Calculated properties

Calculations on La3CrAlS7 (P63) with PBEsol (remark: doubtful: the moment doesn't fit the electron count, so bands are partly filled on this k-mesh) yield a largest spin moment on one atom of 3.113 μB.

With HSE06, we obtain for a (11-20)-oriented trigonal KRuTeO$_{6}$ surface (#149) (10.4 Å film) (remark: not the ground state) a largest spin moment on one atom of 1.786 μB.

With r²SCAN, we obtain for orthorhombic lanthanum manganite (LaMnO$_{3}$) (#62) a largest spin moment on one atom of 3.556 μB. As measured, it has an ordered moment of 3.7 μB (for Mn).

Calculations on a (11-20)-oriented trigonal SrRuFeO$_{6}$ surface (#149) (5.0 Å film) with r2SCAN+rVV10 yield a largest spin moment on one atom of 2.911 μB.

Calculations on a free-standing 2D crystal of monoclinic VSnPtS$_{6}$ (#8) (1 layer) with PBEsol yield a largest spin moment on one atom of 1.283 μB.

Calculations on a (100) film of Rb3NiO2 (about 9 Å thick, with Cs for the outermost Rb) with PBEsol yield a largest spin moment on one atom of 0.827 μB.

Calculations on Re substituting for Ta in β-Li3TaO4 (C2/c) (1 in 4) with r2SCAN+D3(BJ)-ATM (remark: doubtful: differences from other cells or methods may come from unequal k-meshes, smearings or other settings) yield a largest spin moment on one atom of 1.000 μB.

With PBEsol, we obtain for cubic NaCaCrH$_{6}$ (#216) a largest spin moment on one atom of 2.111 μB.

Calculations on a substitutional chromium impurity at the magnesium site (6-fold site) in trigonal Mg$_{3}$Nb$_{6}$O$_{11}$ (#164) (1 in 6) with PBEsol yield a largest spin moment on one atom of 2.251 μB.

With PBEsol, we obtain for a (001)-oriented tetragonal HfFe$_{4}$Ge$_{6}$ surface (#121) (4.3 Å film) a largest spin moment on one atom of 2.306 μB.

Calculations on a substitutional selenium impurity at the gallium site in wolframite-type gallium tantalate (1 in 4) with r2SCAN+rVV10 (remark: doubtful: differences from other cells or methods may come from unequal k-meshes, smearings or other settings) yield a largest spin moment on one atom of 0.260 μB.

With TM, we obtain for tetragonal NiAsO$_{4}$ (#109) a largest spin moment on one atom of 0.920 μB.

With HSE06, we obtain for a (010)-oriented fergusonite gadolinium tantalate surface (#15) (5.5 Å film) a largest spin moment on one atom of 6.911 μB.

Calculations on a free-standing 2D crystal of monoclinic PbMnBr$_{4}$ (#10) (2 layers) with r2SCAN+D3(BJ) yield a largest spin moment on one atom of 4.626 μB.

Calculations on a neutral F vacancy (site 2 of 6) in CsSnGaF6 (P1) (27-atom cell) with HSE06 (remark: doubtful: differences from other cells or methods may come from unequal k-meshes, smearings or other settings) yield a largest spin moment on one atom of 0.195 μB.

Calculations on Ge substituting for Bi in Na3Bi (P-3c1) (1 in 6) with PBEsol (remark: doubtful: differences from other cells or methods may come from unequal k-meshes, smearings or other settings) yield a largest spin moment on one atom of 0.312 μB.